Simulation summary

According to SCAN+rVV10, orthorhombic Ca2MgSe3 (Immm, no. 71) has an orientationally averaged effective hole mass (harmonic average) of 0.429 m_e.
At the HSE06+D3 level, C3H12GaN (R3m) (at 8 GPa) (remark: doubtful) shows an orientationally averaged effective hole mass (harmonic average) of 1.190 m_e.